## N6Pb2Sr7Ta2 (space group #15)
r²SCAN+rVV10 results
density ρ: 5.68 g/cm3
energy relative to competing phases: 135 meV per atom
cohesive energy: 4.89 eV atom⁻¹
DOS(EF): 0.08 per eV per atom

## Ge3NpY3 (space group #161)
r2SCAN results
density ρ: 6.83 g/cm3
cohesive energy: 4.96 eV atom⁻¹
DOS(EF): 0.084 per eV per atom